First-principles data

formula  case  functional  remark  ⁷¹Ga quadrupolar coupling constant C_Q [MHz]
non-crystalline In–Ga–Zn oxide with [In]:[Ga]:[Zn] = 1:4:1  Ga atom (bonded to 5 O; 3.33 Å from the defect) at an O vacancy holding two H (charge 0; as two H on metals; the missing O was bonded to 3 Ga and 1 Zn; nearest metals Ga at 1.7 Å, Ga at 2.0 Å, Ga at 2.4 Å, Zn at 2.7 Å and Ga at 3.5 Å)  LAK on r2SCAN geometries  such values missed their lab check; a learned potential made the glass  -20.2
amorphous Ga-Zn oxide (Ga:Zn = 5:1)  Ga atom (bonded to 4 O; 2.12 Å from the defect) at an O vacancy (charge +2; the missing O was bonded to 3 Ga; nearest metals Ga at 2.1 Å, Ga at 2.6 Å, Ga at 2.7 Å, Ga at 2.9 Å and Ga at 3.8 Å)  HSE06 on r2SCAN geometries  such values missed their lab check; a learned potential made the glass; includes a lasting rearrangement of the glass; the sign means little, as η is near 1  52.0
Ga2O3 with an amorphous structure  Ga atom (bonded to 5 O; 3.68 Å from the defect) at an O vacancy with one H 2.1 Å away (charge -1; as H on metal; the missing O was bonded to 3 Ga; the metals nearest to the vacant site are Ga at 1.4 Å, Ga at 1.6 Å, Ga at 2.2 Å, Ga at 3.2 Å and Ga at 3.6 Å)  HSE06 on r2SCAN geometries  such values missed their lab check; a learned potential made the glass; metals trap two of the electrons  11.7
a-Ga-Zn-O (cation ratio Ga:Zn = 2:1)  Ga atom (bonded to 4 O; 2.42 Å from the defect) at interstitial H (charge -1; as a hydroxyl; nearest metals Ga at 2.4 Å, Ga at 2.4 Å, Ga at 2.6 Å, Ga at 2.9 Å and Ga at 3.0 Å)  HSE06 on r2SCAN geometries  such values missed their lab check; a learned potential made the glass; metals trap two of the electrons; includes a lasting rearrangement of the glass  14.5